DFT results

At the r2SCAN level, Pd6LiB in R-3, rhombohedral shows a total magnetic moment per atom of 0.00 Bohr magnetons per atom. At the r2SCAN level, AuFe2Mn in Fm-3m, cubic shows a total magnetic moment per atom of 0.00 Bohr magnetons per atom.